HSE06 gives Pb2MgSnSe4 (space group P2/m) (+1.5% uniaxial strain along [010]) a theoretical smallest direct gap of 0.229 eV.